Computed values

r2SCAN+D3(BJ) run on Ca1 Sb1 Se3 (space group R-3) finished: mean electron effective mass = 0.66 electron masses